Simulation summary

## interstitial C solute at the (101) twin interface in NiSi with the MnP structure, 0.99 solute atoms/nm²
RPBE results
remark: not checked against measurements; a lower structure may exist
ΔE_seg, most stable site, referenced to the like site in bulk NiSi (negative for binding): -1.15 eV